Calculated properties

| compound | symmetry | case | method | remark | result |
|---|---|---|---|---|---|
| HgGa4P4Te | #160 | - | AM05 | doubtful: it includes the strain energy of another functional's geometry | ΔHf -0.27 eV atom⁻¹ |
| MnWP2 | #194 | - | r2SCAN | - | density of states N(E) averaged over approximately EF ± 0.2 eV 0.437 states/eV per atom; max. atomic spin moment ms 2.617 Bohr magnetons |
| GaSc4N5 | #166 | - | r2SCAN+rVV10 | - | theoretical lowest direct band-gap energy E_dir 1.720 eV |
| chalcopyrite MgGeP2 | - | under biaxial strain of +3% in the (001) plane, other dimensions fixed | r2SCAN | doubtful | conduction-band effective mass 0.37 m_e |
| VRe | #11 | [010], [100] shear strain component = +1.5% | TPSS | - | density of states N(E) averaged over approximately EF ± 0.2 eV 0.584 states/eV per atom; ⟨vF⟩ 5.294 10⁵ m/s |
| U2NiZnSn2 | #187 | ε_biax = +2% in the (0001) plane | PBEsol | - | magnetic moment 0.87 μB per atom |
| Na2SeS | #186 | ε_biax = -1.6% in the (10-10) plane | LMBJ | doubtful | mh* (harmonic average over directions) 1.271 m_e |
| NbMnAl | #194 | ferromagnetic (0001) planes stacked antiferromagnetically | HISS | - | magnetic moment 0.33 μB per atom |
| Ga2AlAs2Bi | #156 | cell parameters taken from Ga2AlAs2Sb | GAM | - | single-crystal elastic constant C44 23.79 GPa; νH 0.279; vL (polycrystal) 4.087 km/s; transverse wave speed cT in a polycrystalline solid 2.262 km/s; elastic Debye temperature θD 250.7 K |
| Cs3MoO8 | I-42m | - | r2SCAN | - | V/N 19.0 Å³/atom |
| PdPtS4 | #29 | - | r2SCAN | - | mass density 6.955 g/cc; nearest-neighbor distance averaged over all atoms 2.267 Å; length of lattice vector a 5.921 Å; b-axis lattice constant 11.64 Å; c-axis length 5.955 Å; average of the 4 shortest interatomic distances from the S site 2.463 Å |
| CdB2O4 | #66 | - | r2SCAN | - | V/N 9.4 Å³/atom |